Calculations on BiSb3P4S4 [P1] with r2SCAN+D3(BJ) (remark: doubtful: the reference from which the result counts may be unsound) yield a mixing enthalpy with respect to P1 SbPS and P1 BiPS of 0.220 meV atom⁻¹.